Calculated properties

1. Na26ScNb7O32 (P1): r2SCAN deintercalation potential of the least strongly bound Na atom 1.33 V, partial atomic volume of the most easily extracted sodium atom 13.6 Å^3, Eb of the most loosely bound Na atom 1.33 eV, onset potential for sodium extraction 1.33 V
2. SrCoAs (P213): r2SCAN bulk modulus B 50 GPa